Simulation summary

We ran r2SCAN+rVV10 with HSE06 band edges on the cubic OsSi(110)/trigonal SiO2(01-11) heterointerface and found that its VBO (OsSi relative to SiO2) is 4.40 eV and its CBO (OsSi relative to SiO2) is -2.67 eV.
We ran r2SCAN+rVV10 on monoclinic SrAl4O7(100) covered by tetragonal FePt(101) (remark: this method failed a lab check: work of separation) and found that its work of separation is 1.01 J/m^2.
When cubic LiTl(110)/cubic PbS(110) is calculated with r2SCAN+rVV10 with HSE06 band edges (remark: this method failed a lab check: a barrier's change between two metals on one substrate), the Schottky barrier to the valence band is 0.832 eV.
We ran r2SCAN+rVV10 with HSE06 band edges on the monoclinic HfS3(001)/rhombohedral Al2O3(01-12) heterointerface, lattice match 2 and found that its VBO (HfS3 relative to Al2O3) is 1.16 eV and its CBO (HfS3 relative to Al2O3) is -5.10 eV.
When Ti3AlC2 MAX phase is calculated with DFT-r2SCAN, the G-modulus is 138 GPa and the E is 326 GPa. In the lab, it shows a shear modulus of 124 GPa and a Young's modulus of 297 GPa.
We ran HSE06 + spin-orbit coupling on In0.3125Al0.6875As0.1875P0.8125/Al0.9375Ga0.0625As on GaAs(001) and found that its CBO (Al0.9375Ga0.0625As relative to In0.3125Al0.6875As0.1875P0.8125) is 0.100 eV, its VBO (In0.3125Al0.6875As0.1875P0.8125 relative to Al0.9375Ga0.0625As) is -0.195 eV, its calculated Eg(In0.3125Al0.6875As0.1875P0.8125) is 2.06 eV and its calculated Eg(Al0.9375Ga0.0625As) is 1.97 eV.
We ran HSE06 with r2SCAN's spin-orbit shift on a bilayer with PtS2 on top of MoSSe and found that its calculated Eg(MoSSe) is 1.94 eV and its calculated Eg(PtS2) is 2.62 eV.
We ran HSE06 with r2SCAN's spin-orbit shift on a bilayer with Bi2Se3 on top of SnS2 and found that its calculated Eg(SnS2) is 2.46 eV and its calculated Eg(Bi2Se3) is 0.915 eV.
When rhombohedral CuGaO2(01-12) covered by cubic MnO(100) is calculated with r2SCAN+rVV10, the work of separation is 1.48 J/m^2, the shortest interatomic distance across the interface is 2.05 angstrom and the interfacial dipole is -1.48 eV.
When cubic Cu3NbS4(100) covered by cubic Al(100) is calculated with r2SCAN+rVV10, the shortest interatomic distance across the interface is 2.48 angstrom.
We ran r2SCAN+rVV10 on Fm-3m Au(111) on P-3m1 Ba5Nb4O15(0001) and found that its shortest interatomic distance across the interface is 3.06 angstrom and its interfacial dipole is 1.66 eV.
We ran r2SCAN+rVV10 on orthorhombic CdP2(100) covered by cubic Ir(100) and found that its shortest interatomic distance across the interface is 2.36 angstrom and its interfacial dipole is 1.73 eV.
When ZrSe2 monolayer on a V(100) electrode is calculated with r2SCAN+rVV10 (remark: the sheet didn't stay whole), the unrelaxed work of separation W_sep is 2.38 J/m^2, the height of the monolayer above the substrate surface is 1.88 angstrom, the work function Φ of the contact is 3.90 eV and the shift of the vacuum level caused by the 2D overlayer is 1.17 eV.
We ran r2SCAN with hybrid band edges on a 4H-SiC channel with an a-Ge0.5Nb0.5O1.37N0.59 dielectric (remark: a learned potential made the glass; this method failed a lab check: barrier for electrons) and found that its conduction band discontinuity (Ge0.5Nb0.5O1.37N0.59 relative to 4H-SiC) is -0.225 eV.
When MgSe/Hg0.125Cd0.875S0.6875Se0.3125 on InP(001) is calculated with HSE06 + spin-orbit coupling, the CBO (Hg0.125Cd0.875S0.6875Se0.3125 relative to MgSe) is -1.43 eV, the VBO (MgSe relative to Hg0.125Cd0.875S0.6875Se0.3125) is -0.560 eV, the calculated Eg(MgSe) is 3.52 eV and the calculated Eg(Hg0.125Cd0.875S0.6875Se0.3125) is 1.54 eV.
When hexagonal BeO(10-10) covered by tetragonal YSi2(001) is calculated with r2SCAN+rVV10, the shortest interatomic distance across the interface is 2.06 angstrom and the interfacial dipole is 0.865 eV.
We ran r2SCAN+rVV10 with HSE06 band edges on the rhombohedral NaErS2(10-14)/hexagonal MoSe2(0001) heterointerface (remark: 4f levels left out) and found that its VBO (NaErS2 relative to MoSe2) is -0.448 eV and its CBO (NaErS2 relative to MoSe2) is 1.29 eV.
We ran r2SCAN+rVV10 on Pm-3m ScPd3(100) on Cmce Bi2TeO6(010) (remark: this method failed a lab check: work of separation) and found that its work of separation is 3.11 J/m^2.
We ran r2SCAN+rVV10 with HSE06 band edges on the tetragonal LaOF(101)/tetragonal CaCrO4(100) heterointerface and found that its VBO (LaOF relative to CaCrO4) is 1.50 eV and its CBO (LaOF relative to CaCrO4) is 4.33 eV.
When rhombohedral B6As(01-12) covered by cubic SrTiO3(110) is calculated with r2SCAN+rVV10, the work of separation is 2.55 J/m^2, the shortest interatomic distance across the interface is 1.44 angstrom and the interfacial dipole is -1.56 eV.
We ran r2SCAN+rVV10 with HSE06 band edges on trigonal PtTe2(0001)/monoclinic GeS2(001) (remark: this method failed a lab check: a barrier's change between two metals on one substrate) and found that its Schottky barrier to the conduction band is 0.826 eV and its Schottky barrier to the valence band is 2.63 eV.
When Ga0.5625Al0.4375As/Ge0.875Si0.125 on a (110) GaAs substrate is calculated with HSE06 + spin-orbit coupling (remark: this method failed a lab check: barrier for electrons), the CBO (Ge0.875Si0.125 relative to Ga0.5625Al0.4375As) is -0.361 eV.
When cubic TmNiSb(110) covered by tetragonal Ga2AsP(112) [zincblende (110)] is calculated with r2SCAN+rVV10, the work of separation is 1.44 J/m^2, the shortest interatomic distance across the interface is 2.27 angstrom and the interfacial dipole is 0.980 eV.
We ran r2SCAN+rVV10 on trigonal ZrS2(0001) covered by rhombohedral Bi2Te3(0001) and found that its work of separation is 0.250 J/m^2, its shortest interatomic distance across the interface is 3.55 angstrom and its interfacial dipole is -0.486 eV.